First-principles data

Within PBEsol+DMFT, cubic RuIr3 [Pm-3m] is found to have a largest lasting magnetic moment of any d shell in the paramagnetic regime of 0.126 μ_B and a largest equal-time local magnetic moment of any d shell of 1.564 μ_B.

Sc2CoP [Amm2] was studied in PBEsol+DMFT, where its largest lasting magnetic moment of any d shell in the paramagnetic regime equals 0.223 μ_B, its largest equal-time local magnetic moment of any d shell equals 1.423 μ_B and its quasiparticle mass enhancement equals 1.279.

Within PBEsol+DMFT, a Ta_Ge center in full-Heusler MnCo2Ge (12.5% Ta) is found to have a largest lasting magnetic moment of any d shell in the paramagnetic regime of 3.461 μ_B and a largest equal-time local magnetic moment of any d shell of 3.625 μ_B.

A W_Hf center (site 1 of 3) in rhombohedral Hf3VN4 [R-3m] (5.56% W) was studied in PBEsol+DMFT, where its largest lasting magnetic moment of any d shell in the paramagnetic regime equals 0.684 μ_B and its largest equal-time local magnetic moment of any d shell equals 1.857 μ_B.

Within PBEsol+DMFT, monoclinic CoCu2 [P2/m] is found to have a largest lasting magnetic moment of any d shell in the paramagnetic regime of 1.115 μ_B, a largest equal-time local magnetic moment of any d shell of 1.665 μ_B and a quasiparticle mass enhancement of 3.204.

Within PBEsol+DMFT, rhombohedral TaW2Mo2 [R-3m] is found to have a largest lasting magnetic moment of any d shell in the paramagnetic regime of 0.018 μ_B, a largest equal-time local magnetic moment of any d shell of 1.736 μ_B and a quasiparticle mass enhancement of 1.036.

Within PBEsol+DMFT, tetragonal VMoO5 [P4/n] is found to have a largest lasting magnetic moment of any d shell in the paramagnetic regime of 0.946 μ_B and a largest equal-time local magnetic moment of any d shell of 1.613 μ_B.

The (11-20) surface of CsYMnBr6 [P312] (7.0 Å film) was studied in PBEsol+DMFT, where its largest lasting magnetic moment of any d shell in the paramagnetic regime equals 4.853 μ_B and its largest equal-time local magnetic moment of any d shell equals 4.867 μ_B.

A Fe_Mn center in tetragonal Mn2AlB2 [P4/mbm] (1 in 12) was studied in PBEsol+DMFT, where its largest lasting magnetic moment of any d shell in the paramagnetic regime equals 0.888 μ_B and its largest equal-time local magnetic moment of any d shell equals 1.880 μ_B.

VPd2Ag [Cmmm] was studied in PBEsol+DMFT, where its largest lasting magnetic moment of any d shell in the paramagnetic regime equals 0.877 μ_B, its largest equal-time local magnetic moment of any d shell equals 2.154 μ_B and its quasiparticle mass enhancement equals 1.621.

The (100) surface of tetragonal LaTiPt2Zn [I-4m2] (8.1 Å film) was studied in PBEsol+DMFT, where its largest lasting magnetic moment of any d shell in the paramagnetic regime equals 0.616 μ_B, its largest equal-time local magnetic moment of any d shell equals 1.703 μ_B and its quasiparticle mass enhancement equals 1.259.

Cu2ZnO4 [Fd-3m] was studied in PBEsol+DMFT, where its largest lasting magnetic moment of any d shell in the paramagnetic regime equals 1.641 μ_B and its largest equal-time local magnetic moment of any d shell equals 1.719 μ_B.

A V_Zr (q = 0) center (site 1 of 2) in rhombohedral Zr2Ti2CrN5 [R3m] (40-atom cell) was studied in PBEsol+DMFT, where its largest lasting magnetic moment of any d shell in the paramagnetic regime equals 2.370 μ_B and its largest equal-time local magnetic moment of any d shell equals 2.732 μ_B.

The (001) surface of orthorhombic LiRuO3 [Pnma] (7.5 Å film) was studied in PBEsol+DMFT, where its largest lasting magnetic moment of any d shell in the paramagnetic regime equals 0.642 μ_B, its largest equal-time local magnetic moment of any d shell equals 1.677 μ_B and its quasiparticle mass enhancement equals 1.476.

Within PBEsol+DMFT, H substituting for O in anti-CdI2-type Ti2O [P-3m1] (1 in 9) is found to have a largest lasting magnetic moment of any d shell in the paramagnetic regime of 0.110 μ_B and a largest equal-time local magnetic moment of any d shell of 1.604 μ_B.

A two-dimensional (2D) nanosheet of tetragonal VTe4 [P4/nbm] (2 layers) was studied in PBEsol+DMFT, where its largest lasting magnetic moment of any d shell in the paramagnetic regime equals 1.585 μ_B and its largest equal-time local magnetic moment of any d shell equals 2.273 μ_B.